The point defect S_Sn (q = 0) in PdSnS4 (palladium tin sulfide) (space group C2/m) (36-site supercell, all Δμ = 0 relative to the elemental phases) was studied in HSE06+D3(BJ) (remark: doubtful: it includes the strain energy of another functional's geometry), where its formation energy equals 3.7 eV.
Within DFT (r2SCAN), the point defect V_Ti (q = 0) (next to 4 Co, 6 Ti and 4 Zn) in Ti4CoZn3 intermetallic (space group P4/mmm) (32-site supercell, all Δμ = 0 relative to the elemental phases) (remark: doubtful: a missing or small moment may come from starting with too little spin, or none) is found to have a formation energy of 1.4 eV.